Ag5Sb (Pmmn), (010) surface, slab: large | RPBE | S adsorption energy (RPBE) -0.44 eV
PdCu3Sb (P4/nmm), (001) surface, slab: large | RPBE (remark: relaxed again to a c axis 6% longer than its try's) | S adsorption energy (RPBE) 0.31 eV
epsilon-Ag3Sn(1 0 0) slab, slab: large | RPBE | S adsorption energy (RPBE) -0.09 eV